{"compound": "NaMoO2(PO4)", "space_group": "P21/c", "method": "r2SCAN", "ε∞": 3.22, "lowest optical phonon frequency [cm^-1]": 44, "top of the phonon spectrum at Γ with the LO–TO correction applied [cm^-1]": 1194, "1/ε∞ − 1/ε_0": 0.227}
{"compound": "Sr(SCN)2", "space_group": "C2/m", "method": "r2SCAN", "ε∞": 3.19, "wavenumber of the lowest optical phonon at the Γ point [cm^-1]": 76, "top of the phonon spectrum at Γ with the LO–TO correction applied [cm^-1]": 2151}
{"compound": "KNaCl2", "space_group": "I41/amd", "method": "r2SCAN", "ε∞": 2.34}
{"compound": "CuAl2Ge2As5", "space_group": "C2", "method": "r2SCAN", "ε∞": 13.71}
{"compound": "wolframite-type ZnWO4", "method": "r2SCAN", "ε∞": 4.91, "wavenumber of the lowest optical phonon at the Γ point [cm^-1]": 87, "top of the phonon spectrum at Γ with the LO–TO correction applied [cm^-1]": 901, "mean polar phonon frequency [cm^-1]": 212, "lattice contribution to the static permittivity": 12.9}
{"compound": "RbBiTi2O6", "space_group": "P4/mmm", "method": "r2SCAN", "ε∞": 4.19}
{"compound": "PbCdS2", "space_group": "R-3m", "method": "PBEsol", "ε∞": 12.83, "wavenumber of the lowest optical phonon at the Γ point [cm^-1]": 66, "top of the phonon spectrum at Γ with the LO–TO correction applied [cm^-1]": 251, "wavenumber span over which the real part of the dielectric function ε1 is negative, within 30 to 330 cm⁻¹ [cm^-1]": 101, "frequency of the softest polar mode [cm^-1]": 66}
{"compound": "Li4NBr", "space_group": "R-3m", "method": "r2SCAN", "ε∞": 3.95, "lowest optical phonon frequency [cm^-1]": 114, "top of the phonon spectrum at Γ with the LO–TO correction applied [cm^-1]": 700, "1/ε∞ − 1/ε_0": 0.148}
{"compound": "distorted antiperovskite Ca3AsN", "method": "r2SCAN", "ε∞": 7.39, "wavenumber of the lowest optical phonon at the Γ point [cm^-1]": 41, "top of the phonon spectrum at Γ with the LO–TO correction applied [cm^-1]": 502}
{"compound": "LiYCl2", "space_group": "P63/mmc", "method": "r2SCAN", "ε∞": 11.50}
{"compound": "Nowotny–Juza LiZnP", "method": "HSE06", "ε∞": 8.36, "wavenumber of the lowest optical phonon at the Γ point [cm^-1]": 235, "top of the phonon spectrum at Γ with the LO–TO correction applied [cm^-1]": 422}
{"compound": "wolframite-type MgWO4", "space_group": "P2/c", "method": "r2SCAN", "ε∞": 4.10, "wavenumber of the lowest optical phonon at the Γ point [cm^-1]": 98, "top of the phonon spectrum at Γ with the LO–TO correction applied [cm^-1]": 923, "mean polar phonon frequency [cm^-1]": 303}
{"compound": "BeB2Se4", "space_group": "I-42m", "method": "r2SCAN", "ε∞": 7.18, "wavenumber of the lowest optical phonon at the Γ point [cm^-1]": 147, "top of the phonon spectrum at Γ with the LO–TO correction applied [cm^-1]": 703, "1/ε∞ − 1/ε_0": 0.0245}
{"compound": "KTaB2O6", "space_group": "Pmc21", "method": "PBEsol", "ε∞": 3.33, "wavenumber of the lowest optical phonon at the Γ point [cm^-1]": -15, "top of the phonon spectrum at Γ with the LO–TO correction applied [cm^-1]": 1505, "largest principal component of the Born dynamical charge on tantalum [e]": 9.57, "greatest of the three principal refractive indices": 1.86}
{"compound": "ZnGa2ZrN4", "space_group": "R3m", "method": "r2SCAN", "ε∞": 6.82}
{"compound": "Li2ZnGe", "space_group": "F-43m", "method": "r2SCAN", "ε∞": 21.65, "wavenumber of the lowest optical phonon at the Γ point [cm^-1]": 171, "top of the phonon spectrum at Γ with the LO–TO correction applied [cm^-1]": 376}